First-principles data

At the r²SCAN+rVV10 level, the etch step *AlBr2 + *Br → AlBr3(g) (the Al is an adatom, and takes Br from the terrace) on RuAl(110) with 4.0 Br per nm² on its terrace (simulation cell with a 1.00 nm² cross-section parallel to the surface) (remark: r2SCAN+rVV10's magnetism here may be an artefact) shows an interatomic Al-Br distance in the activated complex (bond made by the reaction) of 2.74 Å, a r‡(Ru-Br), shorter of two cleaved bonds of 2.69 Å, a Ru-Br interatomic distance at the saddle point, longer of two bonds the reaction breaks of 2.70 Å and a ν_imag of the transition state (lower bound) of 47 cm^-1.
According to r²SCAN+rVV10, the etch step *Al + *OH + HBr(g) → *Al-Br + H2O(g) (HBr turning OH into H2O) on amorphous Al2O3 with 7.2 OH per nm² (1.11 nm² cell) (remark: one patch of a glass that a learned potential made; other bonds change too; the saddle covers only a later part of the step; the surface is metastable, as it has a lower form) has an interatomic Al-Br distance in the activated complex (bond made by the reaction) of 3.05 Å, an interatomic O-H distance in the activated complex (bond made by the reaction) of 0.99 Å, a r(Br-H) at the TS, bond broken of 2.27 Å, a r(O-Al) at the TS, bond broken of 1.86 Å and a ν_imag of the transition state (lower bound) of 31 cm^-1.